Task: estimate the HSE06-D3(BJ)//r2SCAN+rVV10 result for Mo(C6H6)2 adsorbed on a full inhibitor layer of acetic acid (bound by AcOH + OH* → C2H3O2* + H2O; 3.4 per nm²), less one molecule per cell, on amorphous SiO2 surface with an OH density of 4.1 nm⁻² (1.45 nm² supercell) (remark: not checked against measurements; a structure isn't fully relaxed; one patch of a glass that a learned potential made; the slab has a lower form).
Answer: molecular adsorption energy (negative if bound) -0.57 eV

Q: What does r2SCAN+rVV10//rev-vdW-DF2 give for chd adsorbed on Ru(0001) precovered with 1.9 C6H6 per nm² (1.59 nm² cell, chd: 1,3-cyclohexadiene) (remark: the same calculation in rev-vdW-DF2 missed its lab check on clean surfaces)?
A: The surface binding energy of the adsorbate, E_b (negative if bound) is -2.04 eV.

Q: What does PBE0-D3(BJ)//ωB97X-D3(BJ) give for gaseous Fe(NO)2 (name: dinitrosyliron) (remark: not checked against measurements; not a one-electron transition, so may not be a spectrum's first strong band)?
A: The vertical ionisation energy (VIE) is 9.51 eV.

Q: What does r2SCAN ΔSCF on HSE06 geometries give for a Si atom (bonded to 3 Si at 2.34 to 2.38 Å; 2.3 Å from the defect's centre; 2.5 Å into the Si0.75Ge0.25 from the interface) at a Si vacancy (charge -1; spin moment 1 μB; 4.5 Å into the Si0.75Ge0.25 from the interface) in a stack of SiO2 on Si0.75Ge0.25(110) strained to Si (remark: atoms' shifts narrowly missed their lab check; one small model of the interface; the mean of any spin-split line; the frozen core made Si's shifts 12% too large in test molecules)?
A: The change in the same atom's Si 2p binding energy on introducing the defect is -1.38 eV.

Task: estimate the r2SCAN ΔSCF on r2SCAN+rVV10 geometries result for a surface Mo atom (bonded to 10 Mo, and to Cl and Al of the adsorbate; level with the adsorbate-free surface's top heavy atom) beside intact adsorbed AlMe2Cl on bare Mo(110) (coverage 0.89 per nm²) (remark: its lab check passed, but had no case like this; at best metastable, as a reacted form is lower).
Answer: Mo 3d5/2 binding energy (referenced to the Fermi level, calibrated to one measured line) 227.70 eV, Mo 3d5/2 binding energy shift relative to the substrate peak -0.20 eV, initial-state contribution to the substrate-referenced molybdenum 3d5/2 binding-energy shift -0.09 eV and Mo 3d5/2 core-level shift from the substrate line (final-state part only) -0.11 eV

Task: estimate the PBEsol result for polar orthorhombic (Pca21) HfO2 with Sc on 12.5% of the cation sites and Nb on 12.5% of the cation sites (stress-free, one quasi-random Hf24Sc4Nb4O64 cell) (remark: not checked against measurements).
Answer: B_VRH 205 GPa and shear modulus G (VRH) 108 GPa

Task: estimate the r2SCAN result for one impact of a neutral 25 eV Ar atom on ML MoS2 (incident along the normal, aimed at a point 0.1 Å from the middle of the widest gap between the top atoms, on a line that passes 1.73 Å from S at the top and 1.87 Å from S at the top, slab at 0 K, at the moment of the greatest force on the projectile) (remark: not checked against measurements; one trajectory, not a mean).
Answer: relative potential energy (reference: substrate at rest, projectile far from the surface) 11.10 eV

Q: What does r2SCAN+rVV10 give for the reaction Si-O + NH3 → Si-NH2 + H-O of one molecule with one Si-O bond in amorphous Si28B6P4O75 (BPSG, 3 B : 2 P : 14 Si) (at the TS for cleavage of one typical Si–O bond (length 1.61 Å, Si–O–Si angle 150°, Si center bound to 4 O, departing O to 2 Si)) (remark: the glass is a bond-switching model)?
A: The ν_imag (rest of the glass frozen) is 690 cm-1, the distance of the departing oxygen atom from the attacked silicon atom is 2.44 Å, the Si(attacked)–N(molecule) distance is 1.81 Å, the interatomic distance between the reacting molecule's N and the migrating H is 1.20 Å and the separation between the departing oxygen and the hydrogen being transferred is 1.31 Å.

Q: What does rev-vdW-DF2//r2SCAN+rVV10 give for the ligand transfer F* + SiCl(CH3)3 → Cl* + SiF(CH3)3, which hands Cl to a top Zr atom (originally bonded to 6 F) on β-ZrF4(100) (1.54 nm² cell) (remark: r2SCAN+rVV10 missed its lab check on barriers; a lower path may exist)?
A: The reaction barrier with respect to the adsorbed reactant is 0.94 eV, the E_TS relative to the separated reactants is 0.12 eV, the reverse barrier height referenced to the adsorbed products is 0.85 eV and the overall energy barrier, desorption included (largest energy rise from any state to any later state) is 0.94 eV.

Task: estimate the LAK on r2SCAN geometries result for an O atom (bonded to 2 In and 2 Ga at 1.85 to 2.34 Å) in amorphous In-Ga oxide (In:Ga = 1:1) (defect-free, quenched sample 2) (remark: such values missed their lab check; a learned potential made the glass).
Answer: ¹⁷O quadrupolar coupling constant C_Q 3.87 MHz

Q: What does DD-PBE0 on r2SCAN geometries give for an extra Sb atom in amorphous Si3N4 (Fermi level at mid-gap) (remark: not checked against measurements; a learned potential made the glass; the guest binds to a flaw of the glass in some cells)?
A: The ground-state charge state is 1 e.

Task: estimate the transition-state theory on rev-vdW-DF2 result for an isolated Co adatom on the clean (001) surface of tetragonal β-Mo2N-type W2N (remark: the same calculation in r2SCAN+rVV10 missed its lab check on barriers; the adatom is metastable, as it's lower once it enters or rearranges the surface; the surface is metastable, as it has a lower form).
Answer: per-path rate constant for hopping in the lowest-barrier direction at 25 °C 2.8e-06 s⁻¹, per-path rate constant for hopping in the lowest-barrier direction at 100 °C 0.012 s⁻¹, per-path rate constant for hopping in the lowest-barrier direction at 250 °C 170 s⁻¹ and per-path rate constant for hopping in the lowest-barrier direction at 400 °C 34000 s⁻¹

Q: What does r2SCAN-D4/SMD//B3LYP-D4 with 12 explicit outer waters give for the aqueous-phase ligand exchange [Sn(H2O)5]²⁺ + C6H5O7³⁻ → [Sn(C6H5O7)(H2O)]⁻ + 4 H2O (ligand, in any protonation state: citrate) (remark: the same calculation in ωB97M-V/SMD missed its lab check; the method's mean absolute error on like measurements is 1.9 log units)?
A: The lg K for complex formation at 25 °C is 11.6.

Task: estimate the r2SCAN with semicore states result for an O atom (bonded to 2 Ga and 1 Zn at 1.80 to 2.03 Å) in amorphous GaZnO_x (Ga/Zn = 2/1) (melt-quench model no. 2, without defects) (remark: such values missed their lab check; a learned potential made the glass).
Answer: ¹⁷O quadrupolar coupling constant C_Q 3.85 MHz

Q: What does RPBE//r2SCAN+rVV10 give for the reaction InMe3 → InMe2* + Me* (dissociative adsorption) on bare β-Si3N4(0001) (1.50 nm² cell) (remark: not checked against measurements; other bonds change too)?
A: The reaction energy relative to the separated reactants is -4.07 eV.

Q: What does r2SCAN ΔSCF on r2SCAN+rVV10 geometries give for an O atom (in C5HF6O2; bonded to C, and to Zn of the surface) of reacted hexafluoroacetylacetone (enol) (split into C5HF6O2 (on In and Zn) and H (on O)) on clean a-InGaZnO4 slab (adsorbate coverage of 0.86 per nm²) (remark: not checked against measurements; one small patch, and a learned potential made the glass; other products may be lower)?
A: The core-level O 1s binding-energy shift (relative to O bonded to C in gaseous Hhfac) is -0.62 eV, the initial-state part of the O 1s shift (relative to O bonded to C in gaseous Hhfac) is 0.82 eV and the final-state (screening) part of the O 1s shift (relative to O bonded to C in gaseous Hhfac) is -1.44 eV.

Task: estimate the HSE06 result for hydrogen interstitial (H_i) in a-In-Ga-Zn-O with In:Ga:Zn = 3:1:2 (independent structural model 5 with 168 atoms) (remark: a learned potential made the glass; not checked against measurements; the RPA puts such levels lower in energy).
Answer: E_c − E(+1/-1) between the ground-state sites of the two charge states (q = -1: hydride only) -1.05 eV

Task: estimate the scalar-relativistic MP2 result for a single gas-phase pair of neutral B and Mn atoms (pair energy minus the sum of the isolated-atom energies, lowest state found) (remark: not checked against measurements).
Answer: E_int at R = 0.1 Å 9057.5 eV, E_int at R = 0.125 Å 6341.3 eV, E_int at R = 0.15 Å 4653.2 eV, E_int at R = 0.2 Å 2703.5 eV, E_int at R = 0.25 Å 1673.5 eV and E_int at R = 0.3 Å 1092.4 eV

Task: estimate the r2SCAN result for an O atom (bonded to 2 Ga and 1 Zn; 3.67 Å from the defect) at interstitial H (charge +1; as a hydroxyl; nearest metals Ga at 2.5 Å, Ga at 2.5 Å, In at 2.6 Å, Ga at 2.9 Å and Ga at 3.3 Å) in amorphous oxide with a metal composition of In:Ga:Zn = 1:2:1 (remark: such values missed their lab check; a learned potential made the glass).
Answer: ¹⁷O quadrupolar coupling constant C_Q 4.92 MHz and η_Q 0.60

Task: estimate the ωB97X-D3(BJ) result for the transition state of the gas-phase protolysis Pt(CH3)3Cp + CH3OH → Pt(CH3O)(CH3)2Cp + CH4 (singlet pathway).
Answer: d(H–C) of the forming bond 1.34 Å and MBO of the forming H–C bond 0.52

Q: What does rev-vdW-DF2 give for Al(CH3CH(CH2)CH3)Cl on the Al-terminated RuAl(100) surface?
A: The shortest adsorbate-to-substrate Al–Ru bond distance is 2.42 Å, the nearest-neighbor distance from adsorbate Al to surface Al is 2.79 Å, the shortest adsorbate-to-substrate Cl–Al bond distance is 2.45 Å, the d(Al–C) in the adsorbate is 1.98 Å, the internal C-C bond length of the adsorbate is 1.53 Å and the d(Al–Cl) in the adsorbate is 2.32 Å.

Q: What does r2SCAN give for a self-supporting film (orientation (111), thickness 0.83 nm) of Cu (space group Fm-3m) (number of atomic layers N = 4)?
A: The density of states at the Fermi level is 0.313 states/(eV atom).

Task: estimate the a collision-limit estimate on CCSD(T)//PBE0-D3(BJ) with Lindemann falloff result for the gas-phase reaction Al(CH3CH2CH2CH2)(CH3)2 → Al(C2H4)(CH3)2 + C2H5 (remark: not checked against measurements).
Answer: upper-limit log10 k (k in s⁻¹) at 300 °C with 100 Pa of N2 as bath gas -8.4

Task: estimate the r2SCAN result for an O atom (bonded to 1 In, 1 Ga and 2 Zn; 2.81 Å from the defect) at interstitial H (charge -1; as a hydroxyl; nearest metals Ga at 2.4 Å, Ga at 2.6 Å, Zn at 2.6 Å, In at 2.7 Å and In at 2.8 Å) in amorphous In-Ga-Zn oxide (In:Ga:Zn = 5:1:3) (remark: not checked against measurements; a learned potential made the glass; it may ionize in a larger cell; metals trap two of the electrons, and in HSE06 such forms are almost never as stable as charge +1; includes a lasting rearrangement of the glass; without the cell's charged background, about 0.2 eV higher per unit of positive charge; with the core hole its sign may differ).
Answer: initial-state ΔBE(O 1s) vs. the O mean in the defect-free film 0.37 eV and initial-state O 1s core-level binding energy shift relative to the same atom in the defect-free structure 0.32 eV